Ag₃Zn (P6₃/mmc)
functional: DFT (PBEsol)
ρ(300 K): 4.6 μΩ-cm